Relaxed structures from a DFT study of Zn on Si's site next to interstitial F in Si (Fd-3m)

They can include metastable forms and reference structures, such as a clean host or a free molecule. Learned potentials proposed many of the starting structures, and made any amorphous part.

A periodic cell (FSi255Zn, charge +1, net moment 2 μB), relaxed in r2SCAN:
257
Lattice="-10.8885 10.8885 10.8885 10.8885 -10.8885 10.8885 10.8885 10.8885 -10.8885" pbc="T T T"
Si 10.888 8.166 -8.165
Si 9.526 6.806 -6.805
Si 6.809 9.525 -6.805
Si 12.248 9.526 -6.804
Si 9.53 12.236 -6.819
Si 8.165 13.587 -5.468
Si 5.447 5.442 -5.443
Si 10.891 5.447 -5.446
Si 8.169 8.166 -5.443
Si 5.455 10.886 -5.439
Si 4.082 4.083 -4.083
Si 9.524 4.088 -4.087
Si 14.971 4.083 -4.082
Si 6.806 6.806 -4.083
Si 12.249 6.806 -4.083
Si 4.113 9.534 -4.052
Si 9.528 9.527 -4.083
Si 6.812 12.243 -4.084
Si 4.082 14.97 -4.084
Si 5.447 2.721 -2.72
Si 16.335 2.724 -2.724
Si 2.724 5.441 -2.718
Si 8.167 5.446 -2.722
Si 13.611 5.447 -2.724
Si 5.462 8.163 -2.703
Si 10.889 8.168 -2.722
Si 2.725 10.885 -2.711
Si 8.17 10.886 -2.72
Si 5.434 13.593 -2.73
Si 4.085 1.36 -1.36
Si 9.517 1.365 -1.357
Si 14.973 1.359 -1.361
Si 20.415 1.36 -1.36
Si 1.361 4.082 -1.36
Si 6.804 4.087 -1.362
Si 12.247 4.085 -1.36
Si 4.083 6.806 -1.359
Si 9.527 6.808 -1.362
Si 1.36 9.525 -1.357
Si 6.814 9.529 -1.351
Si 4.08 12.243 -1.354
Si 6.793 14.946 -1.373
Si 1.354 14.969 -1.355
Si 4.057 17.682 -1.373
Si 11.041 0.153 -0.057
Si 0 0 0.002
Si 16.338 0.001 -0.002
Si 2.722 2.72 0.001
Si 8.17 2.733 0.005
Si 13.663 2.775 -0.009
Si 0.001 5.443 0.001
Si 5.444 5.445 0.002
Si 10.889 5.45 -0.002
Si 2.723 8.166 0.003
Si 8.169 8.166 0.004
Si 5.445 10.886 0.005
Si 2.705 13.593 0
Si 8.162 13.603 -0.004
Si -0.002 16.333 0.004
Si 5.391 16.28 -0.024
Si 2.714 19.051 -0.004
Si 14.981 -1.358 1.365
Si 1.36 1.362 1.361
Si 6.806 1.365 1.35
Si 12.326 1.437 1.387
Si 17.697 1.36 1.358
Si -1.36 4.083 1.361
Si 4.079 4.088 1.359
Si 9.53 4.093 1.365
Si 15.003 4.115 1.369
Si 1.36 6.806 1.361
Si 6.804 6.808 1.362
Si 12.248 6.81 1.358
Si -1.361 9.528 1.362
Si 4.083 9.527 1.364
Si 9.525 9.529 1.36
Si 1.351 12.24 1.364
Si 6.804 12.247 1.364
Si 4.054 14.943 1.364
Si -1.362 14.971 1.363
Si 1.358 17.692 1.364
Si -1.361 20.414 1.36
Zn 10.043 -0.845 1.883
Si 16.338 -2.724 2.724
Si 2.717 -0.001 2.722
Si 13.641 0.011 2.736
Si 19.055 -0.007 2.716
Si 0 2.722 2.722
Si 5.436 2.726 2.722
Si 16.342 2.725 2.719
Si 10.9 2.753 2.736
Si -2.718 5.445 2.72
Si 2.72 5.447 2.724
Si 8.164 5.45 2.724
Si 13.613 5.455 2.719
Si 0.001 8.167 2.723
Si 5.443 8.167 2.724
Si 10.881 8.168 2.715
Si -2.721 10.89 2.723
Si 2.722 10.888 2.723
Si 8.166 10.889 2.724
Si -0.001 13.611 2.723
Si 5.444 13.611 2.723
Si -2.721 16.332 2.724
Si 2.722 16.333 2.723
Si 11.028 -2.784 2.865
Si 8.104 0.142 2.866
Si 4.086 -4.081 4.084
Si 9.519 -4.083 4.093
Si 14.973 -4.083 4.082
Si 6.805 -1.369 4.094
Si 4.082 1.357 4.08
Si 14.99 1.371 4.095
Si -4.077 4.08 4.076
Si 1.363 4.083 4.082
Si 6.806 4.085 4.081
Si 12.26 4.103 4.095
Si -1.359 6.804 4.08
Si 4.082 6.806 4.083
Si 9.525 6.81 4.083
Si 1.362 9.527 4.083
Si 6.805 9.527 4.083
Si 12.235 9.531 4.069
Si 4.083 12.249 4.085
Si 9.526 12.249 4.085
Si -1.362 12.251 4.083
Si -4.083 14.971 4.083
Si 1.36 14.972 4.085
Si 12.32 -1.343 4.154
Si 9.546 1.432 4.154
Si 5.446 -5.442 5.444
Si 2.722 -2.721 5.444
Si 0 -0.001 5.445
Si 2.722 2.723 5.445
Si 13.612 2.724 5.447
Si 0.001 5.444 5.443
Si 5.442 5.447 5.446
Si 16.322 5.434 5.425
Si 10.886 5.456 5.449
Si -2.727 8.162 5.436
Si 2.721 8.167 5.445
Si 8.165 8.169 5.445
Si 13.586 8.166 5.42
Si -5.444 10.89 5.443
Si -0.001 10.887 5.441
Si 5.446 10.891 5.443
Si -2.722 13.609 5.445
Si 2.722 13.611 5.445
Si 10.89 -5.453 5.452
Si 8.17 -2.719 5.457
Si 13.661 -2.731 5.496
Si 5.435 0.001 5.452
Si 10.9 0.011 5.473
Si 8.158 2.773 5.496
Si 9.524 -6.81 6.812
Si 6.804 -4.084 6.81
Si 12.249 -4.083 6.809
Si 4.078 -1.363 6.812
Si 9.531 -1.358 6.815
Si 1.362 1.36 6.805
Si 6.805 1.36 6.809
Si 12.259 1.371 6.823
Si -1.357 4.044 6.765
Si 4.083 4.083 6.805
Si 9.534 4.114 6.836
Si -4.097 6.792 6.776
Si 1.36 6.808 6.809
Si 6.806 6.806 6.805
Si 12.244 6.812 6.805
Si -1.366 9.523 6.795
Si 4.088 9.525 6.801
Si 9.526 9.529 6.806
Si -4.081 12.249 6.809
Si 1.357 12.246 6.806
Si 6.806 12.249 6.805
Si -2.751 5.373 8.095
Si -5.517 8.138 8.093
Si 10.89 -8.169 8.17
Si 8.167 -5.445 8.169
Si 5.443 -2.721 8.168
Si 10.89 -2.724 8.173
Si 2.719 0.002 8.17
Si 8.164 0.001 8.172
Si 0 2.72 8.166
Si 5.442 2.724 8.17
Si 10.885 2.725 8.177
Si 2.721 5.446 8.169
Si 13.593 5.434 8.159
Si 8.163 5.462 8.185
Si -0.017 8.165 8.165
Si 5.445 8.167 8.166
Si 10.886 8.171 8.169
Si -2.724 10.871 8.166
Si 2.726 10.887 8.16
Si 8.167 10.889 8.166
Si -0.001 13.614 8.16
Si -1.379 6.705 9.429
Si -4.186 9.509 9.427
Si 6.806 -6.805 9.529
Si 4.083 -4.082 9.529
Si 9.527 -4.085 9.53
Si 1.36 -1.361 9.529
Si 6.804 -1.361 9.53
Si -1.359 1.358 9.527
Si 4.083 1.361 9.528
Si 9.525 1.36 9.531
Si 1.36 4.085 9.528
Si 6.807 4.084 9.53
Si 4.087 6.804 9.527
Si 9.53 6.815 9.538
Si 1.365 9.518 9.532
Si 6.807 9.527 9.526
Si -2.972 7.918 10.619
Si 8.169 -8.166 10.888
Si 5.463 -5.425 10.885
Si 2.722 -2.719 10.888
Si 8.171 -2.717 10.888
Si 0 0.001 10.89
Si 5.443 0.001 10.89
Si 10.884 -0.004 10.89
Si 2.72 2.722 10.889
Si 8.166 2.723 10.891
Si -0.016 5.44 10.888
Si 5.445 5.444 10.89
Si 2.733 8.17 10.894
Si 8.165 8.169 10.892
Si -5.448 10.872 10.887
F -1.992 8.908 11.478
Si 4.083 -1.359 12.249
Si 1.362 1.36 12.249
Si 6.806 1.361 12.249
Si -1.365 4.072 12.247
Si 4.087 4.079 12.247
Si -4.157 6.731 12.24
Si 1.365 6.806 12.239
Si -6.817 9.524 12.247
Si 6.816 -4.072 12.252
Si 6.807 6.804 12.25
Si 5.445 -2.718 13.608
Si 2.722 0 13.61
Si -0.001 2.718 13.611
Si 5.446 2.72 13.612
Si -2.719 5.442 13.599
Si 2.726 5.436 13.61
Si -5.446 8.17 13.599
Si 4.08 -4.077 14.964
Si 6.804 -1.358 14.969
Si 4.083 1.363 14.97
Si -4.082 4.086 14.972
Si 1.357 4.083 14.969
Si -0.002 0 16.333
Si -2.722 2.723 16.332
Si 2.722 2.722 16.333
Si 4.043 -1.356 17.653
Si 1.359 1.363 17.694
Si 2.72 0 19.054
Si 1.358 -1.358 20.416

A periodic cell (FSi255Zn, charge +1), relaxed in r2SCAN:
257
Lattice="-10.8885 10.8885 10.8885 10.8885 -10.8885 10.8885 10.8885 10.8885 -10.8885" pbc="T T T"
Si 9.528 9.53 -9.529
Si 10.906 8.184 -8.171
Si 9.557 6.835 -6.804
Si 6.806 14.967 -6.806
Si 8.164 8.17 -5.453
Si 5.453 5.467 -5.435
Si 8.166 13.608 -5.446
Si 5.447 16.322 -5.439
Si 4.1 4.095 -4.071
Si 9.547 4.095 -4.071
Si 6.809 6.82 -4.074
Si 12.251 6.806 -4.094
Si 9.516 9.531 -4.097
Si 6.783 12.251 -4.105
Si 4.079 14.965 -4.079
Si 8.13 10.884 -2.758
Si 5.453 2.732 -2.699
Si 2.724 5.45 -2.717
Si 8.166 5.446 -2.72
Si 13.598 5.427 -2.739
Si 5.44 8.172 -2.717
Si 10.871 8.157 -2.745
Si 2.72 10.888 -2.721
Si 5.441 13.606 -2.723
Si 2.723 16.309 -2.699
Si 4.085 1.363 -1.354
Si 12.251 4.073 -1.36
Si 17.693 4.082 -1.363
Si 4.083 6.809 -1.358
Si 9.523 6.805 -1.361
Si 14.977 6.775 -1.392
Si 1.36 9.525 -1.362
Si 6.8 9.529 -1.362
Si 12.213 9.534 -1.399
Si 4.082 12.247 -1.36
Si 9.471 12.256 -1.42
Si 6.8 14.974 -1.365
Si 4.082 17.691 -1.358
Si 1.359 20.414 -1.357
Si 9.558 1.362 -1.331
Si 6.81 4.093 -1.347
Si 1.361 14.956 -1.347
Si 13.535 8.116 -0.05
Si 10.815 10.901 -0.072
Si -0.002 0.003 0
Si 5.444 -0.003 0.002
Si 10.906 -0.005 0.017
Si 2.719 2.725 0.001
Si 8.164 2.714 0.004
Si 13.614 2.717 0
Si 5.44 5.449 0.006
Si 10.871 5.422 -0.009
Si 16.323 5.446 0.009
Si 2.721 8.168 0.001
Si 8.161 8.166 -0.001
Si 0 10.887 0
Si 5.443 10.889 0
Si 2.723 13.601 0.008
Si 8.16 13.611 -0.007
Si 0.003 16.33 -0.001
Si 5.443 16.331 0.001
Si 2.722 19.053 0.001
Si 9.529 -1.362 1.364
Si 1.358 1.364 1.359
Si 6.802 1.356 1.363
Si 12.258 1.359 1.37
Si 17.694 1.359 1.358
Si 4.08 4.084 1.362
Si 9.516 4.07 1.364
Si 14.969 4.075 1.365
Si 1.36 6.805 1.359
Si 6.8 6.805 1.363
Si 12.213 6.769 1.369
Si -1.36 9.532 1.366
Si 4.084 9.527 1.361
Si 9.524 9.522 1.357
Si 1.362 12.244 1.364
Si 6.805 12.249 1.359
Si -1.357 14.972 1.361
Si 4.084 14.969 1.362
Si 1.363 17.693 1.361
Si 10.887 -2.722 2.725
Si 16.333 -2.72 2.719
Si 2.722 0.003 2.72
Si 8.166 -0.002 2.722
Si 13.611 -0.002 2.725
Si 19.054 0 2.72
Si -0.004 2.726 2.723
Si 5.431 2.71 2.719
Si 10.887 2.718 2.723
Si 16.334 2.718 2.722
Si -2.726 5.447 2.729
Si 2.72 5.446 2.721
Si 8.13 5.408 2.718
Si 13.602 5.434 2.723
Si 10.814 8.094 2.737
Si 0 8.166 2.72
Si 5.443 8.167 2.723
Si -2.715 10.897 2.731
Si 2.723 10.887 2.721
Si 8.164 10.883 2.717
Si 0.003 13.611 2.72
Si 5.445 13.609 2.721
Si 2.724 16.331 2.72
Si -2.672 16.381 2.715
Si 14.973 -4.076 4.085
Si 1.369 -1.352 4.081
Si 6.806 -1.364 4.08
Si 12.247 -1.363 4.086
Si 17.69 -1.359 4.078
Si -1.363 1.362 4.079
Si 4.077 1.357 4.082
Si 9.526 1.357 4.083
Si 14.966 1.36 4.08
Si 1.358 4.086 4.08
Si 6.782 4.061 4.084
Si 12.243 4.075 4.089
Si 9.47 6.745 4.09
Si -1.362 6.81 4.082
Si 4.082 6.807 4.08
Si 14.961 6.783 4.094
Si 12.182 9.349 4.14
Si 1.362 9.53 4.078
Si 6.805 9.525 4.083
Si -4.081 9.551 4.095
Si 4.086 12.247 4.08
Si -1.353 12.257 4.091
Si 1.364 14.971 4.079
Si -3.997 15.061 4.113
Si 2.726 -2.722 5.438
Si 8.165 -2.723 5.444
Si 13.608 -2.721 5.447
Si -0.002 0.001 5.439
Si 5.445 0 5.44
Si 10.885 0.001 5.447
Si 16.32 -0.003 5.432
Si 2.72 2.724 5.44
Si 8.167 2.721 5.441
Si 13.608 2.718 5.446
Si -0.001 5.448 5.441
Si 5.441 5.444 5.44
Si -2.725 8.168 5.444
Si 2.723 8.174 5.435
Si 8.16 8.16 5.445
Si 0.003 10.887 5.444
Si 5.445 10.888 5.443
Si 10.897 10.863 5.428
Si 2.72 13.605 5.438
Si 0.008 16.336 5.438
Si 10.885 5.439 5.45
Si 13.616 8.123 5.491
Si -2.694 13.627 5.461
Si -5.332 10.906 5.578
Si 6.804 -4.085 6.804
Si 12.249 -4.09 6.801
Si 4.081 -1.357 6.797
Si 9.525 -1.367 6.807
Si 14.968 -1.36 6.806
Si 1.354 1.367 6.797
Si 6.806 1.36 6.799
Si 12.247 1.358 6.808
Si -1.363 4.088 6.799
Si 4.079 4.087 6.798
Si 9.525 4.077 6.81
Si -4.086 6.806 6.804
Si 1.361 6.82 6.789
Si 6.8 6.801 6.808
Si 12.252 6.773 6.841
Si -6.803 9.533 6.819
Si -1.357 9.528 6.806
Si 4.084 9.528 6.803
Si 9.529 9.517 6.805
Si 1.364 12.246 6.804
Si 6.812 12.246 6.799
Si 4.089 14.961 6.795
Si -3.997 12.279 6.895
Si 2.724 5.467 8.142
Si 8.164 -5.443 8.167
Si 5.435 -2.713 8.168
Si 10.886 -2.725 8.167
Si 2.714 0.001 8.155
Si 8.163 0.007 8.167
Si -0.003 2.728 8.161
Si 5.447 2.728 8.154
Si 10.888 2.719 8.17
Si -2.723 5.444 8.166
Si 8.166 5.444 8.166
Si -5.442 8.164 8.172
Si 0.003 8.166 8.164
Si 5.443 8.168 8.165
Si 10.889 8.162 8.171
Si -8.164 10.889 8.179
Si -2.671 10.881 8.216
Si 2.724 10.886 8.165
Si 8.166 10.887 8.165
Si 0.008 13.605 8.169
Si 5.446 13.608 8.164
Si 12.249 -6.809 9.52
Si 9.522 -4.082 9.529
Si 6.8 -1.359 9.529
Si 4.073 1.373 9.504
Si 9.527 1.36 9.531
Si 1.364 4.119 9.495
Si 6.803 4.082 9.527
Si -1.362 6.808 9.524
Si 4.082 6.809 9.524
Si 9.526 6.802 9.53
Si -4.079 9.526 9.533
Si 1.362 9.527 9.526
Si 6.805 9.525 9.525
Si 4.086 12.245 9.525
Si 2.729 2.769 10.844
Si 8.165 -8.166 10.887
Si 10.886 -5.444 10.886
Si 8.157 -2.711 10.899
Si 5.419 0.034 10.897
Si 8.164 2.722 10.889
Si 0.001 5.448 10.884
Si 5.446 5.45 10.885
Si -2.72 8.164 10.892
Si 2.722 8.167 10.886
Si 8.168 8.17 10.886
Si 5.445 10.887 10.887
Si 4.144 -1.523 12.083
Si 1.296 1.417 12.068
Si 9.524 -6.803 12.244
Si -1.358 4.081 12.239
Si -4.082 6.803 12.247
Si 1.359 6.809 12.248
Si 6.809 6.811 12.248
Si -6.807 9.525 12.248
Si 4.082 9.526 12.248
Si 6.798 -4.079 12.252
Si 6.808 1.373 12.273
Si 4.086 4.097 12.255
Zn 2.163 -0.385 13.227
Si 5.417 -2.71 13.644
Si 0.011 2.703 13.586
Si 5.556 2.855 13.628
Si -2.721 5.442 13.609
Si 2.724 5.456 13.611
Si -5.443 8.165 13.609
F 3.818 0.485 14.098
Si 1.368 4.072 14.949
Si -1.344 1.343 14.954
Si -4.076 4.077 14.968
Si -6.803 6.803 14.967
Si -1.36 6.799 14.97
Si 4.395 1.58 15.19
Si -2.71 2.713 16.324
Si 2.721 2.739 16.35
Si -5.443 5.442 16.33
Si 0.003 5.434 16.325
Si 1.367 1.338 17.683
Si -1.358 4.077 17.688
Si 0.003 2.714 19.045
Si -1.36 1.36 20.41

A periodic cell (FSi255Zn, charge +1, net moment 2 μB), relaxed in HSE06:
257
Lattice="-10.8781 10.8781 10.8781 10.8781 -10.8781 10.8781 10.8781 10.8781 -10.8781" pbc="T T T"
Si 10.878 8.159 -8.158
Si 9.518 6.799 -6.8
Si 6.803 9.516 -6.799
Si 9.522 12.225 -6.812
Si 8.158 13.575 -5.462
Si 5.442 5.437 -5.438
Si 10.88 5.442 -5.442
Si 8.161 8.158 -5.438
Si 5.45 10.874 -5.436
Si 4.078 4.079 -4.08
Si 9.515 4.086 -4.086
Si 14.957 4.079 -4.08
Si 6.8 6.8 -4.08
Si 12.238 6.8 -4.08
Si 9.52 9.517 -4.08
Si 6.805 12.231 -4.082
Si 4.112 9.526 -4.047
Si 5.44 2.719 -2.718
Si 16.32 2.721 -2.722
Si 2.721 5.437 -2.717
Si 8.16 5.441 -2.721
Si 13.599 5.442 -2.722
Si 5.458 8.155 -2.7
Si 10.879 8.16 -2.721
Si 2.722 10.874 -2.709
Si 8.162 10.875 -2.719
Si 5.429 13.58 -2.729
Si 4.081 1.36 -1.36
Si 9.502 1.372 -1.366
Si 14.961 1.359 -1.361
Si 1.36 4.078 -1.359
Si 6.796 4.085 -1.362
Si 12.236 4.083 -1.361
Si 4.079 6.8 -1.358
Si 9.518 6.802 -1.362
Si 1.359 9.516 -1.355
Si 4.077 12.231 -1.354
Si 6.786 14.931 -1.373
Si 1.353 14.955 -1.354
Si 4.053 17.665 -1.373
Si 6.809 9.52 -1.349
Si 11.043 0.166 -0.088
Si 0 0.001 0
Si 16.323 0.002 -0.003
Si 2.72 2.718 0
Si 8.162 2.735 0.003
Si 13.652 2.774 -0.011
Si 0.001 5.438 0
Si 5.438 5.441 0.001
Si 10.88 5.446 -0.003
Si 2.72 8.158 0.003
Si 8.162 8.158 0.004
Si 5.44 10.875 0.004
Si 2.697 13.576 -0.001
Si 8.153 13.589 -0.005
Si -0.003 16.318 0.004
Si 5.373 16.252 -0.028
Si 2.711 19.032 -0.005
Si 6.792 1.373 1.343
Si 14.97 -1.357 1.362
Si 1.359 1.361 1.358
Si 12.315 1.438 1.383
Si 17.682 1.36 1.357
Si -1.358 4.079 1.358
Si 4.073 4.086 1.357
Si 9.521 4.092 1.362
Si 14.99 4.112 1.367
Si 1.358 6.799 1.359
Si 6.797 6.802 1.36
Si 12.237 6.804 1.357
Si -1.361 9.517 1.361
Si 4.079 9.517 1.362
Si 9.517 9.52 1.358
Si 1.347 12.225 1.363
Si 6.797 12.235 1.362
Si 4.043 14.922 1.363
Si -1.361 14.957 1.362
Si 1.357 17.675 1.362
Si -1.358 20.395 1.358
Zn 10.063 -0.815 1.905
Si 16.323 -2.722 2.721
Si 2.715 -0.001 2.719
Si 13.629 0.011 2.73
Si 19.037 -0.006 2.713
Si 0 2.719 2.718
Si 5.429 2.727 2.72
Si 16.327 2.723 2.716
Si 10.888 2.751 2.73
Si -2.716 5.44 2.716
Si 2.717 5.442 2.721
Si 8.156 5.446 2.721
Si 13.601 5.45 2.716
Si 0 8.159 2.719
Si 5.438 8.159 2.721
Si 10.871 8.16 2.713
Si -2.719 10.879 2.72
Si 2.719 10.877 2.72
Si 8.159 10.878 2.72
Si -0.002 13.597 2.72
Si 5.437 13.596 2.72
Si -2.719 16.316 2.721
Si 2.717 16.316 2.72
Si 11.044 -2.809 2.885
Si 8.069 0.166 2.885
Si 4.08 -4.079 4.079
Si 9.502 -4.085 4.091
Si 14.961 -4.08 4.078
Si 1.359 -1.361 4.08
Si 6.793 -1.376 4.091
Si 4.078 1.356 4.076
Si 14.976 1.371 4.09
Si -4.073 4.077 4.073
Si 1.361 4.079 4.078
Si 6.798 4.083 4.078
Si 12.248 4.098 4.09
Si -1.357 6.797 4.076
Si 4.078 6.8 4.079
Si 9.515 6.804 4.079
Si 1.36 9.517 4.078
Si 6.799 9.518 4.078
Si 12.225 9.522 4.066
Si -1.361 12.239 4.078
Si 4.078 12.236 4.081
Si -4.079 14.956 4.079
Si 1.358 14.957 4.081
Si 12.315 -1.336 4.156
Si 9.542 1.438 4.156
Si 5.44 -5.437 5.438
Si 2.72 -2.719 5.438
Si 0 -0.001 5.438
Si 5.429 0.001 5.446
Si 2.72 2.719 5.439
Si 13.599 2.722 5.441
Si 0.001 5.438 5.437
Si 5.436 5.442 5.44
Si 10.874 5.45 5.442
Si 16.308 5.43 5.421
Si -2.725 8.154 5.43
Si 2.718 8.159 5.439
Si 8.157 8.162 5.44
Si 13.575 8.158 5.416
Si -0.001 10.877 5.434
Si 5.442 10.88 5.436
Si -2.72 13.596 5.439
Si 2.719 13.598 5.439
Si 8.162 -2.716 5.454
Si 13.651 -2.73 5.493
Si 10.888 0.011 5.47
Si 8.148 2.774 5.493
Si 9.515 -6.805 6.805
Si 6.797 -4.081 6.803
Si 12.236 -4.08 6.802
Si 4.073 -1.362 6.805
Si 9.521 -1.357 6.811
Si 1.361 1.358 6.798
Si 6.798 1.359 6.802
Si 12.248 1.37 6.817
Si -1.356 4.043 6.762
Si 4.079 4.079 6.798
Si 9.525 4.112 6.831
Si 14.956 4.078 6.798
Si -4.092 6.787 6.773
Si 1.359 6.799 6.8
Si 6.799 6.801 6.798
Si 12.231 6.805 6.796
Si -1.364 9.515 6.786
Si 4.085 9.516 6.792
Si 9.517 9.521 6.798
Si -4.079 12.238 6.8
Si 1.356 12.234 6.798
Si 6.8 12.238 6.798
Si -2.746 5.374 8.093
Si 13.579 5.43 8.149
Si -5.504 8.132 8.093
Si 2.726 10.879 8.148
Si 0 13.605 8.148
Si 10.88 -8.161 8.161
Si 8.16 -5.44 8.16
Si 5.438 -2.718 8.16
Si 10.879 -2.722 8.165
Si 2.717 0.002 8.161
Si 8.156 0.002 8.165
Si 0 2.718 8.157
Si 5.436 2.721 8.161
Si 10.874 2.723 8.169
Si 2.718 5.441 8.16
Si 8.154 5.459 8.178
Si -0.016 8.156 8.153
Si 5.44 8.16 8.158
Si 10.875 8.163 8.159
Si -2.722 10.862 8.153
Si 8.159 10.88 8.158
Si -1.375 6.708 9.428
Si -4.17 9.504 9.428
Si 9.518 -9.519 9.519
Si 6.8 -6.799 9.519
Si 4.079 -4.077 9.519
Si 9.518 -4.081 9.52
Si 1.359 -1.36 9.519
Si 6.797 -1.36 9.52
Si -1.357 1.357 9.516
Si 4.078 1.36 9.519
Si 9.515 1.359 9.523
Si 1.359 4.081 9.518
Si 6.8 4.079 9.52
Si 4.084 6.797 9.516
Si 9.52 6.809 9.529
Si 1.372 9.502 9.513
Si 6.801 9.518 9.516
Si -2.968 7.91 10.63
Si 8.161 -8.158 10.877
Si 5.458 -5.419 10.874
Si 2.72 -2.716 10.877
Si 8.163 -2.715 10.877
Si 0 0 10.878
Si 5.438 0.002 10.879
Si 10.872 -0.006 10.879
Si 2.718 2.72 10.878
Si 8.157 2.72 10.881
Si -0.016 5.433 10.876
Si 5.441 5.438 10.879
Si 2.735 8.162 10.881
Si 8.158 8.163 10.882
Si -5.445 10.862 10.876
F -2.023 8.853 11.576
Si 6.809 -4.068 12.24
Si 4.079 -1.358 12.237
Si 1.361 1.359 12.236
Si 6.799 1.359 12.237
Si -1.364 4.067 12.234
Si 4.085 4.073 12.235
Si -4.17 6.708 12.223
Si 1.372 6.793 12.221
Si 6.801 6.797 12.238
Si -6.811 9.515 12.234
Si 5.44 -2.715 13.595
Si 2.719 0.001 13.596
Si -0.001 2.715 13.597
Si 5.442 2.717 13.599
Si -2.722 5.433 13.581
Si 2.727 5.429 13.598
Si -5.445 8.156 13.581
Si 4.077 -4.073 14.951
Si 6.797 -1.357 14.955
Si -1.361 1.359 14.958
Si 4.078 1.361 14.956
Si -4.079 4.081 14.957
Si 1.356 4.078 14.954
Si -0.001 0.001 16.317
Si 5.438 0.001 16.315
Si -2.72 2.72 16.316
Si 2.719 2.72 16.317
Si 0 5.429 16.324
Si 4.043 -1.356 17.64
Si 1.358 1.361 17.676
Si 2.717 0.001 19.035
Si 1.357 -1.357 20.395
